Calculated properties

According to r²SCAN, GeN4OSeSi3 [P1] (P1 order with 54% unlike pairs) (remark: doubtful: it includes the strain energy of another functional's geometry) has an energy relative to the P1 order with 46% unlike pairs of 62.97 meV/atom.